First-principles data

Ge(100)-(2×1), with one OH and one H on each dimer, and every OH on the same side of the row, after replacing 0.8 OH per nm² by F, 1.28 nm² cell | r2SCAN+rVV10 (remark: from a provisional projection) | mean F-Ge ICOHP (added F bonded to 1 Ge): -6.63 eV | mean F-Ge bond order ICOBI (added F bonded to 1 Ge): 0.65